Calculated properties

PBEsol ΔSCF on r²SCAN+rVV10 geometries run on O-covered Mo(110) (0.50 ML, threefold sites, 2×1), surface Mo atom (bonded to O and 10 Mo, and to N of the adsorbate; 1.1 Å below the adsorbate-free surface's top heavy atom) beside intact adsorbed benzotriazole, surface coverage 0.89 nm⁻² (remark: its lab check passed, but had no case like this) finished: E_B(Mo 3d5/2) (E_F = 0, calibrated to one experimental line) = 228.01 eV, molybdenum 3d5/2 core-electron binding energy shift (ΔCEBE) from the same level in the substrate = 0.12 eV